crystal & space group & system & functional & remark & substitution energy [eV] \\
\hline
L12 VPt$_{3}$ & - & iridium-on-platinum substitution, substituted fraction x = 1/24 & DFT (r2SCAN) & doubtful & 0.22 \\
Y$_{3}$Cu$_{3}$Sb$_{4}$ & #220 & germanium-on-antimony substitution, substituted fraction x = 1/16 & hybrid DFT (HSE06) & - & 1.14 \\
monoclinic indium tantalate & - & lutetium-on-tantalum substitution, substituted fraction x = 1/4 & r²SCAN+rVV10 & doubtful: it includes the strain energy of another functional's geometry & 4.38 \\
Ga$_{7}$N$_{2}$P$_{3}$As$_{2}$ & #1 & oxygen-on-nitrogen substitution (site 2 of 2), substituted fraction x = 1/4 & optPBE-vdW & - & -2.09 \\
YPdZnGe$_{2}$ & #119 & antimony-on-germanium substitution, substituted fraction x = 1/10 & hybrid DFT (HSE06) & doubtful & 0.52 \\
Hg$_{2}$PoTe & #123 & silver-on-polonium substitution, substituted fraction x = 1/8 & DFT (PBEsol) & doubtful & 0.53 \\
Y$_{4}$Ir$_{2}$Pd & #166 & lutetium-on-yttrium substitution (7-fold site), substituted fraction x = 1/16 & r²SCAN+SOC & - & -0.18 \\
MgPtAgGa & #216 & cadmium-on-magnesium substitution, substituted fraction x = 1/8 & PET-OMat-S (machine-learned potential) & - & 1.03 \\
4H-zinc sulphide & #186 & lead-on-zinc substitution (site 1 of 2), substituted fraction x = 1/16 & optB88-vdW & doubtful: it includes the strain energy of another functional's geometry & 2.04 \\
Cs$_{2}$PbGeBr$_{6}$ & #139 & chlorine-on-bromine substitution, substituted fraction x = 1/18 & r²SCAN+rVV10 & doubtful: it includes the strain energy of another functional's geometry & -0.23 \\
WAl$_{12}$ & #204 & zirconium-on-aluminum substitution, substituted fraction x = 1/24 & DFT (LDA) & doubtful: it includes the strain energy of another functional's geometry & 0.00 \\
LaAl$_{3}$O$_{6}$ & #15 & strontium-on-lanthanum substitution, substituted fraction x = 1/4 & SevenNet-0 (machine-learned potential) & - & 2.84 \\
Fe$_{4}$IrCoSi$_{2}$ & #115 & tin-on-silicon substitution, substituted fraction x = 1/8 & vdW-DF-cx & doubtful: it includes the strain energy of another functional's geometry & 1.78 \\
Sc$_{2}$Rh$_{5}$GaB$_{2}$ & #127 & carbon-on-boron substitution, substituted fraction x = 1/8 & PET-MAD-S 1.6 (machine-learned potential) & - & 2.11 \\
NiZrP$_{2}$ & #129 & boron-on-phosphorus substitution (8-fold site), substituted fraction x = 1/16 & DFT (r2SCAN) & - & 1.57 \\
A15 Nb$_{3}$Ir & - & tantalum-on-iridium substitution, substituted fraction x = 1/8 & TM & doubtful: it includes the strain energy of another functional's geometry & 1.65 \\